Computed values

O3Yb2 (space group C2/m)
functional: r2SCAN
total magnetic moment per atom: 0.00 μB/atom

Cl6CuKRb2 (space group P21/c)
functional: r2SCAN+rVV10
total magnetic moment per atom: 0.00 μB/atom

AlLiO8S2 (space group C2/m)
functional: HSE06
total magnetic moment per atom: 0.00 μB/atom

Co3S4 (space group P-3m1)
functional: r2SCAN
total magnetic moment per atom: 0.43 μB/atom

HfFeB3 (space group Cmcm)
functional: r2SCAN
total magnetic moment per atom: 0.00 μB/atom

Cl5P (space group C2/m)
functional: r2SCAN+D4
total magnetic moment per atom: 0.00 μB/atom

Ge2SiO6 (space group I-42d)
functional: PBE
total magnetic moment per atom: 0.00 μB/atom

BaV3S6I2 (space group P321)
functional: r2SCAN+rVV10
remark: the magnetic order is undecided
total magnetic moment per atom: 0.25 μB/atom